Calculated properties

With HSE06, we obtain for the (010) facet of CaCTeO5 (#61) (O-terminated, with Ca beneath, from the bulk band edges) an electron affinity χ of 2.06 eV. With HSE06, we obtain for the (010) facet of BaCa2Ge3O9 (#2) (O-terminated, with O, Ba, Ge and O beneath, from the bulk band edges) an electron affinity χ of 2.46 eV. With HSE06, we obtain for the (100) facet of La4As2O3S6 (#45) (AsS-terminated, with S, S and La beneath, from the bulk band edges) an electron affinity χ of 4.27 eV. Calculations on the (001) facet of tetragonal Na3PS4 (#114) (terminated by 2 S, with Na beneath, from the bulk band edges) with HSE06 yield an electron affinity χ of 2.92 eV. With r2SCAN+rVV10, we obtain for the (10-12) facet of LiBaSb (#194) (LiSb-terminated, with 2 Ba beneath, from the bulk band edges) an electron affinity χ of 2.42 eV. Calculations on the (10-11) facet of hexagonal GdH3 (#165) (terminated by 2 H, with H and Gd beneath, from the bulk band edges) with r²SCAN yield an electron affinity χ of 3.96 eV. Calculations on the (101) surface of AgInTeSe (I212121) (ending in Ag over Se, from the bulk band edges) with r2SCAN+rVV10 yield an electron affinity χ of 4.94 eV. With HSE06, we obtain for the (010) facet of Ni(O2)2F2 (#29) (terminated by a half-occupied layer of O, with O, F, Ni, O, OF, OF, O, Ni, F, O, 2 O and O beneath, from the bulk band edges) an electron affinity χ of 5.04 eV. With HSE06, we obtain for the (0001) facet of AgScP2Se6 (#163) (terminated by 3 Se, with P beneath, from the bulk band edges) an electron affinity χ of 3.80 eV. With r2SCAN+rVV10, we obtain for the (110) facet of ordered AgInTe0.5Se1.5 (#5) (Ag-terminated, with Se beneath, from the bulk band edges) an electron affinity χ of 4.94 eV. Calculations on the (210) facet of K3SbSe3 (#198) (Sb-terminated, with K and Se beneath, from the bulk band edges) with r2SCAN+rVV10 yield an electron affinity χ of 1.87 eV. Calculations on the (11-1) facet of C4H8CuN4O8 (#15) (terminated by O (out of HO3), with N, H, O, HO2 (out of HO3) and H beneath, from the bulk band edges) with r2SCAN+rVV10 yield an electron affinity χ of 5.31 eV.